Within HSE06, VRuNi [P-6m2] is found to have a minimum optical phonon frequency ω_min at the Γ point (imaginary modes negative) of -150.7 cm⁻¹.